DFT results

formula	space group	method	magnetic moment per atom [μ_B/atom]
HfLu₂S₅	Cmcm	DFT-r2SCAN	0.00
Al₄B₄MoW₃	Amm2	DFT-r2SCAN	0.00